Calculations on monoclinic ZrSi2S6 in P2/m, monoclinic with r2SCAN+rVV10 yield a calculated smallest direct band-gap energy E_g,dir of 1.32 eV.

With r2SCAN+rVV10 fit to orders, Monte Carlo, we obtain for rhombohedral GdBrCl in R3m, rhombohedral a magnetic transition temperature from a fit to the energies of spin configurations of 345 K.